monoclinic Rb<sub>2</sub>CuAgZn<sub>2</sub>Se<sub>4</sub> (space group C2/m), -1.6% uniaxial deformation along [100] by DFT (PBEsol) => mean atomic volume 25.7 Å³ per atom